Formula & System & Method & Remark & Most negative thermodynamically stable charge state [e] \\
\hline
monoclinic hafnium oxide & complex formed by nitrogen incorporated on the oxygen sublattice and a fluorine interstitial defect & DFT-HSE06 & N_O–F_i can rearrange into a lower defect; shallow levels aren't counted & -2 \\